First-principles data

1. bare C54-TiSi2(001) vs. a-SiO2 (4.1 OH/nm²), initial uptake of tricarbonyl(trimethylenemethane)ruthenium after the inhibitor (dimethylamino)trimethylsilane (100 Pa; a full layer wherever it stays), precursor pressure of 10 Pa: transition-state theory on rev-vdW-DF2//r²SCAN+rVV10 (no better than guessing on published processes) (remark: this method missed its lab check on sticking probabilities; first steps on ideal surfaces, not a film's selectivity; one patch of a glass that a learned potential made; the limits are for a further step that takes 1 s or no time; the reference surface relaxed to a lower form; the slab has a lower form; this approach missed its lab check on selectivity; uptake on SiO2 is rough; uptake on TiSi2(001) is rough) lower-bound estimate of the decadic logarithm of the uptake-rate ratio of TiSi2(001) to SiO2 at 150 °C 28.6, lower-bound estimate of the decadic logarithm of the uptake-rate ratio of TiSi2(001) to SiO2 at 250 °C 30.7, upper bound on log10(r_TiSi2(001)/r_SiO2) at 150 °C 41.9, upper bound on log10(r_TiSi2(001)/r_SiO2) at 250 °C 36.2